First-principles data

tetragonal LiTi3 [P4/mmm] / DFT-LDA (remark: doubtful: it includes the strain energy of another functional's geometry) / heat of formation 0.17 eV atom⁻¹
orthorhombic ordered ZrTe0.5S0.5 [Pmc21] / HSE06 hybrid DFT / density of states within about 0.4 eV of the Fermi energy 0.293 states/eV per atom / Hill-averaged shear modulus GH 50.96 GPa / Hill-averaged Young's modulus 128.2 GPa / highest phonon frequency at q = 0 for the cell used in the calculation 359.3 cm⁻¹ / Poisson's ratio from the Hill-averaged bulk and shear moduli 0.258 / polycrystalline longitudinal sound velocity 4.937 km/s
rhombohedral ordered PbHgSe0.5Te1.5 [R-3m] / DFT-LDA (remark: doubtful: it includes the strain energy of another functional's geometry) / heat of formation -0.17 eV atom⁻¹
Be3CdS3Se [R3m], on the lattice of Be3ZnS3Se / HSE06 hybrid DFT / theoretical energy band gap 1.70 eV